Calculated properties

GGA-PBEsol run on Cu8Ge [I4/mmm] finished: mean atomic volume = 11.7 Å³/atom
r²SCAN+SOC run on Cd₃ZnSTe₃ [Amm2], neutral Te vacancy defect (next to 4 Cd), relative to the pure elements, supercell of 32 atoms (remark: doubtful: it includes the strain energy of another functional's geometry) finished: energy of formation = 1.81 eV